First-principles data

Formula, Symmetry, System, Theory, Unit-cell edge length a [Å], c-axis lattice parameter [Å], Calculated density [g/cm³], Mean distance to the closest neighbouring atom [Å], Minimum distance from B to its nearest neighbors [Å], Maximum distance from B to its first-shell neighbors [Å]
Ga2BAs3, I-4m2, +1.5% biaxial strain in the (001) plane, r2SCAN, 3.831, 16.29, 5.212, 2.316, 2.221, 2.221